Crystal  System  Theory  Remark  Result
conversion of Si(CH₃)₂(NH₂)(NHSiH₃) and HF to SiF(CH₃)₂(NH₂) and SiH₃(NH₂) in an aqueous medium  in pure water, 1 M undissociated molecules, continuum solvation only  PBE0-D3(BJ)/SMD//B3LYP-D4  checked against only a few measurements; the continuum hydrates HF too weakly  Gibbs energy of reaction at 25 °C -82.3 kJ/mol
conversion of H₂O₂ and In(OH)₂(SbH₂)(H₂O) to H₂O and In(OH)₂(OSbH₂)(H₂O) in an aqueous medium  in pure water, 1 M undissociated molecules, continuum solvation only  ωB97M-V/SMD//B3LYP-D4  checked against only a few measurements  Gibbs energy of reaction at 25 °C -285.9 kJ/mol; electronic energy of reaction -294.6 kJ/mol
aqueous reaction NH3 + Ga(OH)2(NHGa(OH)2(H2O))(H2O) → Ga(OH)2(NH2)(H2O) + Ga(OH)2(NH2)(H2O)  in pure water, 1 M undissociated molecules, continuum solvation only  PBE0-D3(BJ)/SMD//B3LYP-D4  checked against only a few measurements  Gibbs energy of reaction at 25 °C -49.7 kJ/mol
aqueous reaction HF + [BF3(OH)]⁻ → [BF4]⁻ + H2O  in pure water, 1 M undissociated molecules, continuum solvation only  ωB97M-V/SMD//B3LYP-D4  ωB97M-V favors borates' fluorination far too much, to judge by measurements; the continuum hydrates HF too weakly  Gibbs energy of reaction at 25 °C -49.3 kJ/mol; electronic energy of reaction -57.1 kJ/mol
conversion of HF and SiF₃(NH₂) to SiF₄ and NH₃ in an aqueous medium  in pure water, 1 M undissociated molecules, continuum solvation only  ωB97M-V/C-PCM//B3LYP-D4  checked against only a few measurements  Gibbs energy of reaction at 25 °C -46.8 kJ/mol
aqueous-phase reaction [Si(OH)₃(BH₃)]⁻ + H₂O → [BH₄]⁻ + Si(OH)₄  in pure water, 1 M undissociated molecules, continuum solvation only  LC-ωPBE-D3(BJ)/SMD//B3LYP-D4  checked against only a few measurements  Gibbs energy of reaction at 25 °C -102.6 kJ/mol
aqueous reaction H2O2 + H16GeSi9 (SMILES [SiH2]1[SiH]2[SiH2][SiH]3[SiH2][SiH]1[SiH2][SiH]([SiH2]2)[GeH2]3) → H2O + H16GeOSi9 (SMILES [O]1[GeH2][SiH]2[SiH2][SiH]3[SiH2][SiH]1[SiH2][SiH]([SiH2]3)[SiH2]2)  in pure water, 1 M undissociated molecules, continuum solvation only  ωB97M-V/SMD//B3LYP-D4  checked against only a few measurements  Gibbs energy of reaction at 25 °C -392.1 kJ/mol; electronic energy of reaction -405.0 kJ/mol
conversion of H₂O and SiH₃(GeH₃) to H₂ and GeH₂(OH)(SiH₃) in an aqueous medium  in pure water, 1 M undissociated molecules, continuum solvation only  PBE0-D3(BJ)/SMD//B3LYP-D4  checked against only a few measurements  Gibbs energy of reaction at 25 °C 12.2 kJ/mol
the aqueous reaction NH2OH + Ge(OH)2(GeH3)2 → Ge(OH)2(GeH3)(ONH2) + GeH4  undissociated molecules at 1 mol/L in pure water, no explicit solvent  DLPNO-CCSD(T)/CBS//B3LYP-D4 plus ωB97M-V/SMD solvation  checked against only a few measurements  Gibbs energy of reaction at 25 °C -14.1 kJ/mol
the aqueous reaction HBr + Al(OH)2(NHAl(OH)2(H2O))(H2O) → Al(OH)2(NH2)(H2O) + AlBr(OH)2(H2O)  undissociated molecules at 1 mol/L in pure water, no explicit solvent  ωB97M-V/SMD//B3LYP-D4  checked against only a few measurements  Gibbs energy of reaction at 25 °C -72.3 kJ/mol; electronic energy of reaction -67.0 kJ/mol
conversion of HF and Ge(GeH₃)₄ to GeF(GeH₃)₃ and GeH₄ in an aqueous medium  in pure water, 1 M undissociated molecules, continuum solvation only  r²SCAN-D4/SMD//B3LYP-D4  checked against only a few measurements; the continuum hydrates HF too weakly  Gibbs energy of reaction at 25 °C -10.9 kJ/mol
aqueous-phase reaction [B(OH)₃(OOH)]⁻ + H₂O₂ → [B(OH)₂(OOH)₂]⁻ + H₂O  in pure water, 1 M undissociated molecules, continuum solvation only  r²SCAN-D4/SMD//B3LYP-D4  checked against only a few measurements  Gibbs energy of reaction at 25 °C -13.8 kJ/mol
reaction HCl + Zn(OH)(OSn(OH)₃)(H₂O)₂ → Sn(OH)₄ + ZnCl(OH)(H₂O)₂ in water  in pure water, 1 M undissociated molecules, continuum solvation only  DLPNO-CCSD(T)/CBS//B3LYP-D4 plus ωB97M-V/SMD solvation  checked against only a few measurements  Gibbs energy of reaction at 25 °C -103.6 kJ/mol
conversion of CH₃C(O)OOH and GeHF(GeH₃)₂ to CH₃COOH and GeHF(GeH₃)(OGeH₃) in an aqueous medium  in pure water, 1 M undissociated molecules, continuum solvation only  LC-ωPBE-D3(BJ)/SMD//B3LYP-D4  checked against only a few measurements  Gibbs energy of reaction at 25 °C -370.5 kJ/mol
conversion of HF and Ge(OH)₃(GeH₃) to GeH₄ and GeF(OH)₃ in an aqueous medium  in pure water, 1 M undissociated molecules, continuum solvation only  DLPNO-CCSD(T)/CBS//B3LYP-D4 plus ωB97M-V/SMD solvation  checked against only a few measurements; the continuum hydrates HF too weakly  Gibbs energy of reaction at 25 °C -25.2 kJ/mol
the aqueous reaction SiF3(NHSiH3) + H2SO4 → SiH3(NH2) + SiF3(OS(O)2(OH))  undissociated molecules at 1 mol/L in pure water, no explicit solvent  ωB97M-V/SMD//B3LYP-D4  checked against only a few measurements  Gibbs energy of reaction at 25 °C 19.2 kJ/mol; electronic energy of reaction 18.8 kJ/mol